Computed values

SnP$_{4}$S$_{7}$ (P$\bar{3}$m1) | vdW-DF-cx | electronic DOS in a window of about ±0.4 eV centered on the Fermi energy: 0.260 states/eV per atom
Al$_{4}$SiO$_{8}$ (C2/m), -1.2% biaxial strain in the (001) plane | PET-OMat-S+D3(BJ) (machine-learned potential) | energy relative to the unstrained structure: 3.307 meV/atom | direction-averaged in-plane stress σ$_{ip}$ (positive for tension): -4.504 GPa
rocksalt CdO, -3% uniaxial strain along [001] | GGA-PBEsol | electronic DOS in a window of about ±0.2 eV centered on the Fermi energy: 0.156 states/eV per atom | Fermi velocity averaged over the Fermi surface: 2.390 10⁵ m/s | energy relative to the unstrained structure: 5.492 meV/atom | uniaxial normal stress (compression negative): -4.707 GPa
WPdS$_{2}$Se$_{2}$ (P$\bar{3}$m1) | SCAN | electronic DOS in a window of about ±0.2 eV centered on the Fermi energy: 0.280 states/eV per atom